Computed values

According to r2SCAN+rVV10, HCOOH/α-quartz SiO<sub>2</sub>(0001), geminal silanol density 9.7 nm⁻² (adsorbed without dissociation, 0.70/nm²) has a shortest hydrogen bond (O-H···O, from the adsorbate's H to the acceptor) of 1.59 Å, a largest change in C-O bond length on adsorption of -0.046 Å, a largest change in O-H bond length on adsorption of 0.043 Å and a largest change in C-H bond length on adsorption of -0.002 Å. At the r2SCAN+rVV10 level, PO(OMe)3 adsorbed on hydroxylated α-Al2O3(0001), with 15.3 bridging OH per nm² (adsorbed without dissociation, 0.73/nm²) shows a shortest hydrogen bond (O-H···O, from the surface's H to the acceptor) of 2.06 Å, a largest change in P-O bond length on adsorption of 0.013 Å and a largest change in C-O bond length on adsorption of 0.013 Å. According to r2SCAN+rVV10, phenol adsorbed on Si(100)-(2×1), with one OH and one H on each dimer, and every OH on the same side of the row (adsorbed without dissociation, 0.85/nm²) has a shortest hydrogen bond (O-H···O, from the surface's H to the acceptor) of 1.73 Å and a largest change in O-H bond length on adsorption of 0.020 Å. At the r2SCAN+rVV10 level, N<sub>2</sub>H<sub>4</sub> on the (0001) face of β-Si<sub>3</sub>N<sub>4</sub> with surface densities of 6.0 nm⁻² F and 6.0 nm⁻² NH (adsorbed without dissociation, 0.67/nm²) shows a shortest hydrogen bond (N-H···N, from the surface's H to the acceptor) of 1.95 Å, a largest change in N-N bond length on adsorption of -0.003 Å and a largest change in N-H bond length on adsorption of 0.002 Å.